Calculated properties

| compound | space group | functional | electronic DOS at the Fermi energy [per eV per atom] |
|---|---|---|---|
| La$_2$Pd$_5$Cu$_5$ | Pmmm, no. 47 | DFT-r2SCAN | 0.31 |
| CaGa2Al4 | P42/mnm | DFT-r2SCAN | 0.23 |
| Ti3Cu4Si4 | Immm | DFT-r2SCAN | 0.42 |
| BaAu$_2$GaSn | P4/nmm, no. 129 | DFT-r2SCAN | 0.46 |
| Ag2Ga3Al | C2/m | DFT-r2SCAN | 0.25 |
| CsTl$_4$Sb$_2$ | Cmmm, no. 65 | r²SCAN+rVV10 | 0.31 |
| Yb$_2$Ni$_7$ | R$\bar{3}$m, no. 166 | DFT-r2SCAN | 1.67 |
| Ti$_3$Ir$_2$Ge$_3$ | P$\bar{6}$2m, no. 189 | DFT-r2SCAN | 0.41 |